{"formula": "Ti4C3", "sg": "#166", "xc": "PBEsol", "bulk modulus [GPa]": 186}
{"formula": "YTaRu4SnGe", "sg": "#123", "xc": "r2SCAN", "bulk modulus [GPa]": 205}
{"formula": "ThAsS", "sg": "#129", "xc": "r²SCAN+rVV10", "bulk modulus [GPa]": 107}
{"formula": "ZrCu", "sg": "#129", "observed": "ZrCu (amorphous): bulk modulus 121.5 GPa (ultrasonic velocity)", "xc": "r2SCAN", "bulk modulus [GPa]": 123}
{"formula": "HoCuAsO", "sg": "#129", "xc": "r2SCAN", "bulk modulus [GPa]": 91}
{"formula": "Na5Sr2N", "sg": "#166", "xc": "r2SCAN", "bulk modulus [GPa]": 13}
{"formula": "AgSbS2", "sg": "R-3", "xc": "r²SCAN+rVV10", "bulk modulus [GPa]": 37}
{"formula": "Zr5ReOs4", "sg": "#166", "xc": "PBEsol", "bulk modulus [GPa]": 223}
{"formula": "PbTh2O2", "sg": "#139", "xc": "r2SCAN", "bulk modulus [GPa]": 109}
{"formula": "SiTe", "sg": "#160", "xc": "r²SCAN+rVV10", "bulk modulus [GPa]": 43}
{"formula": "Os2TiSi", "sg": "#225", "xc": "r2SCAN", "bulk modulus [GPa]": 299}
{"formula": "Ta3Si2", "sg": "P4/mbm", "xc": "r²SCAN+rVV10", "bulk modulus [GPa]": 228}
{"formula": "Zr6TaSbO17", "sg": "#46", "xc": "r2SCAN", "bulk modulus [GPa]": 220}
{"formula": "LiGaAl2O5", "sg": "#46", "xc": "r2SCAN", "bulk modulus [GPa]": 125}
{"formula": "RaTcO3", "sg": "P63/mmc", "xc": "r2SCAN", "bulk modulus [GPa]": 113}
{"formula": "TbFe6Ge4", "sg": "#166", "xc": "r2SCAN", "bulk modulus [GPa]": 134}
{"formula": "CoAsS", "sg": "#31", "xc": "r²SCAN+rVV10", "bulk modulus [GPa]": 147}
{"formula": "CuAuWTe4", "sg": "P-42c", "xc": "r2SCAN", "bulk modulus [GPa]": 23}
{"formula": "Ga4Al3Ge14P7", "sg": "#25", "xc": "r2SCAN", "bulk modulus [GPa]": 79}
{"formula": "KBeAlAs2", "sg": "I-4m2", "xc": "r²SCAN+rVV10", "bulk modulus [GPa]": 40}
{"formula": "AgGaHfS4", "sg": "#74", "xc": "r²SCAN+rVV10", "bulk modulus [GPa]": 86}
{"formula": "WSi2", "sg": "#194", "observed": "WSi2 (I4/mmm): bulk modulus 222 GPa", "xc": "r²SCAN+D4", "bulk modulus [GPa]": 187}
{"formula": "ScNbN", "sg": "#123", "xc": "PBEsol", "bulk modulus [GPa]": 188}
{"formula": "Cs2SiP2", "sg": "Ibam", "xc": "r2SCAN", "bulk modulus [GPa]": 20}